tetragonal Pb2CuFeO3S (P4/nmm, no. 129) by r2SCAN meta-GGA => calculated band gap Eg 0.00 eV
monoclinic ordered LiInTe1.5S0.5 (C2, no. 5) by HSE06 hybrid DFT => calculated band gap Eg 2.26 eV
cubic Ti4Co3IrSb4 (P-43m, no. 215) by evGW0@r2SCAN => calculated band gap Eg 1.29 eV
monoclinic ordered Mg0.5Zn0.5Pb2SnSe2S2 (Pm, no. 6) by HSE06 hybrid DFT => calculated band gap Eg 0.72 eV
L12 Cu3Al by WC => calculated band gap Eg 0.00 eV
rhombohedral ordered In0.8Al0.2As0.2Sb0.8 (R3m, no. 160), -1.5% isotropic strain within the (0001) plane by LAK (remark: doubtful: so small a gap may close between the k-points) => calculated band gap Eg 0.05 eV
tetragonal ordered Sn0.25Ge0.5Si0.25Se2 (P-4, no. 81), -0.5% isotropic strain within the (100) plane by HSE06 hybrid DFT => calculated band gap Eg 2.72 eV
tetragonal Nd2MnReSi2 (P-4m2, no. 115), keeping the Nd2MnReGe2 lattice by DFT (PBEsol) => calculated band gap Eg 0.00 eV
rhombohedral In6GaAs7 (R3, no. 146) by HISS => calculated band gap Eg 0.92 eV
trigonal Ni2CuIn2 (P3m1, no. 156) by r2SCAN-L => calculated band gap Eg 0.00 eV
hexagonal LaAgO2 (P63/mmc, no. 194) by r2SCAN meta-GGA => calculated band gap Eg 3.32 eV
CS2 (Cmce), at 0.5 GPa by DFT-LDA (remark: doubtful: it relaxed to a cell whose proportions differ from the given one's by over 8%) => calculated band gap Eg 2.07 eV
C4H9NO2Se (P-1) by GW (G0W0 from PBEsol) => calculated band gap Eg 6.61 eV
tetragonal Ba3GeS4 (P4/mmm, no. 123), keeping the Ba3SnS4 lattice by HSE06 hybrid DFT => calculated band gap Eg 1.96 eV
orthorhombic ordered SrSe0.25Te0.75 (Cmmm, no. 65), +1.2% [100] uniaxial strain by DSH => calculated band gap Eg 2.91 eV
C10H18 (P21/c) by SCC-DFTB+LJ (tight binding) => calculated band gap Eg 12.05 eV
vysotskite (PdS) by r2SCAN0 => calculated band gap Eg 1.66 eV [measured: band gap 1.6 eV (approximate, n-type)]
orthorhombic AgGaSTe (Ima2, no. 46), at a pressure of 4.5 GPa by HISS+SOC => calculated band gap Eg 1.54 eV
TaW7 (Immm) by rev-vdW-DF2 => calculated band gap Eg 0.00 eV
hexagonal HfNi6Ge6 (P6/mmm, no. 191), under biaxial strain of +1.5% in the (0001) plane, other dimensions fixed by HSE12s+SOC => calculated band gap Eg 0.00 eV
Ga8Se5S3 (P3m1), at 1 GPa by GW (G0W0 from r2SCAN) => calculated band gap Eg 2.11 eV
monoclinic FeCo3Au3 (Cm, no. 8), +3% [100] uniaxial strain by DFT (PBEsol) => calculated band gap Eg 0.00 eV
trigonal Eu2H3Cl (P-3m1, no. 164), +2.4% isotropic strain within the (0001) plane by PBEsol+SOC => calculated band gap Eg 0.00 eV
monoclinic ordered Hf0.5Ti0.5S1.5Se0.5 (Cm, no. 8) by rev-vdW-DF2 => calculated band gap Eg 0.00 eV